First-principles data

CoMg (Pm-3m)
functional: HISS
calculated bandgap energy: 0.0 eV